First-principles data

Task: estimate the DFT (r2SCAN) result for an O atom (bonded to 2 Ga and 1 Zn; 3.81 Å from the defect) at interstitial H (charge +1; as a hydroxyl; nearest metals Ga at 2.4 Å, Ga at 2.5 Å, Zn at 2.9 Å, Zn at 3.1 Å and Ga at 3.2 Å) in InGaZnO₄ in a low-density amorphous state at 5.24 g/cm³ (remark: such values missed their lab check; a learned potential made the glass).
Answer: ¹⁷O QCC (C_Q) 5.46 MHz and electric-field-gradient (EFG) asymmetry η 0.47

Q: What does DFT (r2SCAN) give for an O atom (bonded to 2 In and 2 Zn at 1.96 to 2.22 Å) in amorphous InGaZnO_x (In/Ga/Zn molar ratio 2/1/1) (defect-free, quenched sample 3) (remark: such values missed their lab check; a learned potential made the glass)?
A: The ¹⁷O QCC (C_Q) is 2.20 MHz and the electric-field-gradient (EFG) asymmetry η is 0.78.